First-principles data

Zn₃Mg₆Sr₂ in P-62m, hexagonal, (10-10) facet, film thickness 14.7 Å; HSE06; computed band-gap energy 0.00 eV
HgMnRb₂Cl₆ in R-3, rhombohedral, (11-20) facet, film thickness 10.9 Å; PBEsol+DMFT (remark: not the ground state); computed band-gap energy 2.66 eV
L12 Pd₃Fe, (311) facet, film thickness 4.6 Å; PBEsol; computed band-gap energy 0.00 eV; vs expt.: bulk Pd3Fe (Pm-3m): band gap 0 eV (a metal, no gap)
LiRhS2 in P-3m1; TASK; computed band-gap energy 1.22 eV
gadolinium oxytelluride (Gd₂O₂Te) in I4/mmm, tetragonal, (101) facet, film thickness 3.7 Å; HSE06; computed band-gap energy 2.36 eV
V₃Se₄ in P6₃/m, hexagonal, (0001) facet, film thickness 5.0 Å; PBEsol+DMFT; computed band-gap energy 0.00 eV
Sc₆Y₂Sb₃As₅ in Imm2, orthorhombic; HSE06; computed band-gap energy 0.00 eV
strontium pyroniobate (Sr₂Nb₂O₇) in C2/m, monoclinic, (110) facet, film thickness 16.9 Å; HSE06; computed band-gap energy 5.56 eV; vs expt.: bulk Sr2Nb2O7 (layered perovskite, Cmc21): band gap 4.0 eV
V₂PdS₂Se₄ in C2/m, monoclinic, 2D sheet, 1 layer thick; HSE06; computed band-gap energy 0.00 eV
Pt₂BaAs₂ in I4/mmm, tetragonal, (100) facet, film thickness 8.9 Å; HSE06; computed band-gap energy 0.00 eV
rubidium (Rb), film, in (001) orientation,, thickness ~11 Å, Na replacing the outermost Rb atoms; r2SCAN; computed band-gap energy 0.00 eV
AlGaBAs₂P in C2, monoclinic; PBEsol (remark: doubtful: it relaxed to a cell whose proportions differ from the given one's by over 8%); computed band-gap energy 0.44 eV